Calculated properties

transition-state theory on r²SCAN+rVV10 run on bare TiN(100) surface, H2O adsorbed on a full inhibitor layer of pyridine (bound by pyridine → C5H4N* + ½ H2; 4.5 per nm²), supercell area 1.78 nm², p_gas = 10 Pa (remark: this method missed its lab check on layers' densities and losses) finished: log10(equilibrium coverage) of the molecularly adsorbed species at 250 °C, as a fraction of sites and with reactions neglected = -3.1